| Formula | Symmetry | Theory | Result |
|---|---|---|---|
| Sr2IrCuIn4 | Amm2 | r2SCAN | Cu–In nearest-neighbor distance 2.71 Å; Ir–In nearest-neighbor distance 2.77 Å; Sr–Ir nearest-neighbor distance 3.10 Å; Sr–Cu nearest-neighbor distance 3.13 Å |
| Sc$_{4}$GeSe$_{2}$ | Cmcm, #63 | r2SCAN | Sc–Se nearest-neighbor distance 2.61 Å; Sc–Ge nearest-neighbor distance 2.70 Å |
| Y$_{3}$RhIr$_{2}$Zn$_{2}$In | Amm2, #38 | r2SCAN | Rh–Zn nearest-neighbor distance 2.65 Å; Rh–In nearest-neighbor distance 2.69 Å; Ir–Zn nearest-neighbor distance 2.73 Å; Y–Rh nearest-neighbor distance 2.80 Å; Y–Ir nearest-neighbor distance 2.88 Å |
| C$_{6}$H$_{14}$ClNO$_{6}$ | P2$_{1}$, #4 | r2SCAN+rVV10 | H–O nearest-neighbor distance 0.99 Å; H–N nearest-neighbor distance 1.02 Å; C–H nearest-neighbor distance 1.09 Å; C–O nearest-neighbor distance 1.21 Å; O–Cl nearest-neighbor distance 1.44 Å |
| Ni9SnGe2 | P4/mmm | r2SCAN | Ni–Ge nearest-neighbor distance 2.48 Å; minimum Ni–Ni interatomic distance 2.49 Å; Ni–Sn nearest-neighbor distance 2.54 Å |
| La$_{4}$GePS$_{2}$ | P2/m, #10 | r2SCAN+rVV10 | La–P nearest-neighbor distance 2.99 Å; La–Ge nearest-neighbor distance 3.00 Å; La–S nearest-neighbor distance 3.01 Å |
| Pr$_{2}$Co$_{5}$B$_{2}$ | Cmcm, #63 | r2SCAN | Co–B nearest-neighbor distance 2.01 Å; minimum Co–Co interatomic distance 2.54 Å; Pr–Co nearest-neighbor distance 2.90 Å |
| V$_{2}$CrZn | P4/mmm, #123 | r2SCAN | V–Cr nearest-neighbor distance 2.49 Å; V–Zn nearest-neighbor distance 2.64 Å |
| ScFeCoB$_{2}$ | I-4m2, #119 | r2SCAN | minimum B–B interatomic distance 1.86 Å; Co–B nearest-neighbor distance 2.14 Å; Fe–B nearest-neighbor distance 2.14 Å; Sc–B nearest-neighbor distance 2.57 Å |
| Fe$_{2}$Pd$_{7}$ | Fmmm, #69 | r2SCAN | Fe–Pd nearest-neighbor distance 2.62 Å; minimum Pd–Pd interatomic distance 2.68 Å |
| Ca2Ir2In3 | C2/m | r2SCAN | Ir–In nearest-neighbor distance 2.68 Å; Ca–Ir nearest-neighbor distance 2.96 Å |
| Li4PaS4 | C2/m | r2SCAN | Li–S nearest-neighbor distance 2.41 Å; Pa–S nearest-neighbor distance 2.71 Å |